Within DFT-PBEsol, Ge2Si5 in Cm (at 3 GPa) is found to have a maximum distance from Si to its first-shell neighbors of 2.385 angstrom and a relative volume change of -3.161 %.

Within DFT (r2SCAN), SnSi5Ge6 in Pm (under uniaxial strain of +0.8% in the [100] direction) is found to have a maximum distance from Si to its first-shell neighbors of 2.464 angstrom and an average strain perpendicular to the loading direction of -0.150 %.

Sn2GeSi5 in Pm (under biaxial strain of +3% in the (100) plane) was studied in DFT (r2SCAN), where its maximum distance from Si to its first-shell neighbors equals 2.622 angstrom and its (100) out-of-plane strain equals -1.335 %.

Within DFT-PBE, HfTi3Si4 in Pm (+2% uniaxial strain along [010]) is found to have a maximum distance from Si to its first-shell neighbors of 2.840 angstrom and an average strain perpendicular to the loading direction of -0.560 %.

ZrSi2O6 in C2 (under uniaxial strain of -2% in the [100] direction) was studied in DFT-PBE, where its maximum distance from Si to its first-shell neighbors equals 1.641 angstrom and its average strain perpendicular to the loading direction equals 0.577 %.

Within DFT-PBE, GeSi3O8 in C2 (under biaxial strain of +4.5% in the (001) plane) is found to have a maximum distance from Si to its first-shell neighbors of 1.650 angstrom and a (001) out-of-plane strain of 0.093 %.

Within DFT-PBE, Ni2GeSi in Pmc21 is found to have a maximum distance from Si to its first-shell neighbors of 2.787 angstrom.

SnSi2O6 in C2 (-1% uniaxial strain along [100]) was studied in DFT-PBE, where its maximum distance from Si to its first-shell neighbors equals 1.641 angstrom and its average strain perpendicular to the loading direction equals 0.253 %.

Within DFT-PBEsol, TiMoSi4 in Amm2 (-1.6% uniaxial strain along [100]) is found to have a maximum distance from Si to its first-shell neighbors of 2.805 angstrom and an average strain perpendicular to the loading direction of 0.772 %.

Ti3NiSi4 in Pmc21 (under biaxial strain of -0.5% in the (001) plane) was studied in DFT-PBE, where its maximum distance from Si to its first-shell neighbors equals 2.800 angstrom and its (001) out-of-plane strain equals 0.604 %.

Within DFT-PBEsol, GeSiN2O in Cc (under biaxial strain of +3% in the (010) plane) is found to have a maximum distance from Si to its first-shell neighbors of 1.755 angstrom and a (010) out-of-plane strain of -1.238 %.

SnSi3O8 in C2/m (under biaxial strain of +1% in the (100) plane) was studied in DFT (r2SCAN), where its maximum distance from Si to its first-shell neighbors equals 1.884 angstrom and its (100) out-of-plane strain equals -0.955 %.

GeSi2O6 in C222 (+1.6% uniaxial strain along [100]) was studied in DFT-PBE, where its maximum distance from Si to its first-shell neighbors equals 1.628 angstrom and its average strain perpendicular to the loading direction equals -0.559 %.

GeSi2N4 in Pm (under uniaxial strain of -1% in the [001] direction) was studied in DFT-PBE, where its maximum distance from Si to its first-shell neighbors equals 1.779 angstrom and its average strain perpendicular to the loading direction equals 0.275 %.

SiGe in Cm (-1.6% biaxial strain in the (010) plane) was studied in DFT-PBE, where its maximum distance from Si to its first-shell neighbors equals 2.420 angstrom and its (010) out-of-plane strain equals 0.779 %.

silicon dioxide (SiO2) in Pna21 (under biaxial strain of -1.5% in the (001) plane) was studied in DFT-PBE, where its maximum distance from Si to its first-shell neighbors equals 1.628 angstrom and its (001) out-of-plane strain equals 0.157 %.